Simulation summary

- GaAlNAs in P3m1, on the lattice of GaAlNP: PBEsol (remark: doubtful: differences from other cells or methods may come from unequal k-meshes, smearings or other settings; without LO-TO splitting) highest zone-center phonon frequency 572 cm-1
- gamma-TaNO, -1.6% uniaxial strain along [100]: PBEsol mean electron effective mass 1.20 m_e
- In3GaN3As in P3m1, +2% biaxial strain in the (11-20) plane, other dimensions held: PBE energy relative to the unstrained cell 8.209 meV/atom, mean in-plane stress, positive in tension 3.793 GPa
- As2STe2 in R3m: PBE+D3(BJ) density 6.063 g/cm³, mean distance to the nearest neighbour 2.727 Å, lattice constant a 3.913 Å, lattice constant c 27.08 Å, mean distance from the As site to its first shell of neighbours 2.805 Å
- BaSrZr2O6 in Cmcm, +1.6% biaxial strain in the (001) plane, other dimensions held: MACE-MPA-0 (machine-learned potential) energy relative to the unstrained cell 7.925 meV/atom, mean in-plane stress, positive in tension 5.158 GPa
- Cu2TlInSe4 in I-4, +2.4% uniaxial strain along [001]: HSE06 computed band gap 0.00 eV
- ordered Sn0.5Ge0.5 in P63mc, +1.2% uniaxial strain along [0001]: PBE density of states within about 0.2 eV of the Fermi level 0.040 states/eV per atom
- zinc oxide, +2.4% uniaxial strain along [0001], other dimensions held: PBE lowest optical phonon at the zone centre (negative if imaginary) 92.25 cm⁻¹